[r²SCAN+rVV10 shifted to the HSE06 gap] LaAc2P3 (Immm): refractive index along the a axis at 589 nm = 3.06, refractive index n along [010] at λ = 589 nm = 3.04, c-axis refractive index at 589 nm = 3.04
[r²SCAN] YRhB4 (I4/mmm, tetragonal): volume-normalized absorption cross section of a small nanosphere in water (400–700 nm) = 15 μm²/μm³, volume-normalized absorption cross section of a small nanosphere in water (700–1350 nm) = 5.1 μm²/μm³
[r²SCAN] BaMgAg4Zn2 (R-3m, rhombohedral): optical dielectric constant (real part, 633 nm) = -15, imaginary part of the dielectric constant at a wavelength of 633 nm = 7.8
[r²SCAN] Sr5Ni2Sb (I4/mcm): 4d-projected local density of states at the Fermi level per eV per strontium atom = 0.52, 3d-projected local density of states at the Fermi level per eV per nickel atom = 0.43, 5s-projected local density of states at the Fermi level per eV per antimony atom = 0.025, 5p-projected local density of states at the Fermi level per eV per antimony atom = 0.40
[r²SCAN] WMoNiRu (Pmmm, orthorhombic): Im ε_inter at ħω = 0.5 eV = 85, Im ε_inter at ħω = 0.75 eV = 67, Im ε_inter at ħω = 1 eV = 55, Im ε_inter at ħω = 1.25 eV = 49, Im ε_inter at ħω = 1.5 eV = 39, Im ε_inter at ħω = 2 eV = 35
[r²SCAN] NiHfON (P2_1/m, monoclinic): calculated electronic band gap = 0.00 eV
[r²SCAN] La3Ni2Si2 (Immm, orthorhombic): reflectivity at 450 nm = 49 %, reflectivity at 550 nm = 49 %, reflectivity at 633 nm = 52 %, reflectivity at 650 nm = 52 %
[r²SCAN+rVV10] CsInP2Se7 (C2, monoclinic): cell volume per atom = 29.7 Å^3/atom